First-principles data

We ran PET-OMAD-S (machine-learned potential) on tetragonal AgGeS4Sc in I-4, No. 82 and found that its elastic constant C44 is 11.06 GPa, its Voigt-Reuss-Hill Poisson ratio ν_VRH is 0.410, its longitudinal acoustic velocity (polycrystalline average) is 3.211 km/s, its transverse elastic wave velocity in the polycrystal is 1.255 km/s and its ΘD (elastic) is 146.4 K. We ran HSE06 on monoclinic As2BaSb2Sr3Zn2 in Pm, No. 6 and found that its mean interatomic distance between barium and its 2 nearest neighbouring atoms is 3.169 angstrom and its mean interatomic distance between strontium and its 2 nearest neighbouring atoms is 3.064 angstrom. When tetragonal CaCsH4Rb in I4mm, No. 107 is calculated with PET-OMAD-S+D3(BJ) (machine-learned potential) (remark: without LO-TO splitting), the highest Γ-point phonon frequency is 1215 cm^-1. We ran PBEsol on NbNi3Al4 in Pm (remark: without LO-TO splitting) and found that its highest Γ-point phonon frequency is 416 cm^-1.